HfO2/SiO2/Si0.75Ge0.25(001) (channel strained to Si), C on Si's site with added H (charge -1; 3.0 Å into the Si0.75Ge0.25 from the Si0.75Ge0.25/SiO2 interface at the channel's upper face; nearest its centre are C at 0.6 Å, H at 0.6 Å and Si at 2.1 Å) in a stack
functional: PBEsol on HSE06 geometries
remark: atoms' shifts narrowly missed their lab check; one small model of the interface; the alloy is an ordered stand-in
initial-state Ge 2p binding-energy shift caused by the defect (one atom 3.8 Å from the defect's centre): -0.27 eV
initial-state Si 2p binding-energy shift caused by the defect (one atom 3.8 Å from the defect's centre): -0.23 eV
initial-state Si 2p binding-energy shift caused by the defect (one atom 3.9 Å from the defect's centre): -0.41 eV
initial-state Si 2p binding-energy shift caused by the defect (one atom 4.0 Å from the defect's centre, the lower in value of 2 sorts there): -0.56 eV
initial-state Si 2p binding-energy shift caused by the defect (one atom 4.0 Å from the defect's centre, the higher in value of 2 sorts there): -0.42 eV
initial-state Si 2p binding-energy shift caused by the defect (mean over 2 atoms 4.1 Å from the defect's centre): -0.56 eV

SiO2 on relaxed Si0.25Ge0.75(001), Ge dangling bond (backed by two Ge and one Si) (charge 0; spin moment 1 μB; 0.5 Å into the Si0.25Ge0.75 from the interface; nearest its centre are Ge at 0.0 Å, Si at 2.5 Å and Ge at 2.5 Å) in a stack
functional: PBEsol on HSE06 geometries
remark: atoms' shifts narrowly missed their lab check; one small model of the interface; the alloy is an ordered stand-in
initial-state Ge 2p binding-energy shift caused by the defect (one atom 0.0 Å from the defect's centre): -0.03 eV
initial-state Si 2p binding-energy shift caused by the defect (one atom 2.5 Å from the defect's centre): 0.01 eV
initial-state Ge 2p binding-energy shift caused by the defect (mean over 2 atoms 2.5 Å from the defect's centre): -0.01 eV
initial-state O 1s binding-energy shift caused by the defect (one atom 3.3 Å from the defect's centre): 0.02 eV
initial-state O 1s binding-energy shift caused by the defect (mean over 2 atoms 3.4 Å from the defect's centre): 0.01 eV
initial-state O 1s binding-energy shift caused by the defect (one atom 3.5 Å from the defect's centre): -0.03 eV